## hexagonal praseodymium sesquioxide
LDA (VWN) results
magnetic moment: 0.80 μB per atom

## Co (space group Im-3m)
GGA-PBEsol results
magnetic moment: 1.69 μB per atom
lab value: saturation moment per atom 1.41 μB (bcc)

## AlO3V (space group R3c), spins ferromagnetic
GGA-PBE results
magnetic moment: 0.40 μB per atom

## CoFe2Pd (space group P4/mmm), -1.5% biaxial strain in the (001) plane
GGA-PBE results
magnetic moment: 1.88 μB per atom

## STeTi (space group P-6m2)
GGA-PBE results
magnetic moment: 0.03 μB per atom

## AuCrO2 (space group R-3m), at 10 GPa
r2SCAN meta-GGA results
magnetic moment: 0.75 μB per atom

## IrRu3 (space group Cmmm), at 4 GPa
LDA (VWN) results
magnetic moment: 0.37 μB per atom

## Al4PrY (space group F-43m), +1% biaxial strain in the (001) plane
GGA-PBE results
magnetic moment: 0.43 μB per atom

## CuO2 (space group Fd-3m), +2% biaxial strain in the (001) plane
GGA-PBEsol results
magnetic moment: 0.00 μB per atom

## Zr3VC4 (space group Pm-3m), on the lattice of Zr3TaC4
PW91 results
magnetic moment: 0.00 μB per atom

## MoReS4 (space group P-6m2)
DFT-LDA results
magnetic moment: 0.00 μB per atom

## Co5Ru (space group Amm2), -3% biaxial strain in the (100) plane
GGA-PBE results
magnetic moment: 1.11 μB per atom

## rhodochrosite (manganese(II) carbonate) (space group R-3c)
RPBE+U results
remark: not the ground state
magnetic moment: 1.00 μB per atom

## CoF7Li2Sc (space group Imma)
PBE+U results
magnetic moment: 0.00 μB per atom

## AlMn3 (space group Pm-3n)
AM05 results
magnetic moment: 0.16 μB per atom

## Ge2Te5V2 (space group P-3m1)
DFT-LDA results
magnetic moment: 0.45 μB per atom

## stannite copper manganese tin selenide
r2SCAN meta-GGA results
magnetic moment: 0.62 μB per atom

## Fe2LaPb2 (space group I4/mmm)
GGA-PBEsol results
magnetic moment: 1.04 μB per atom

## Bi2FeAlO6 (space group Fm-3m)
GGA-PBE results
remark: doubtful
magnetic moment: 0.10 μB per atom

## Mo2CoNi2 (space group I4mm)
PW91 results
magnetic moment: 0.34 μB per atom

## As4Au4Co4LaY (space group Pm), +2% uniaxial strain along [100]
PW91 results
magnetic moment: 0.14 μB per atom

## CoRu (space group R-3m), on the lattice of RuIr
DFT-LDA results
magnetic moment: 0.55 μB per atom

## Al2Cu2HfO8Sn (space group Imm2)
GGA-PBEsol results
magnetic moment: 0.03 μB per atom

## NiAs-type CrTe (space group P63/mmc), -3% biaxial strain in the (0001) plane
GGA-PBEsol results
magnetic moment: 1.64 μB per atom
lab value: unstrained CrTe (P63/mmc): saturation moment per atom 1.25 μB (0 K)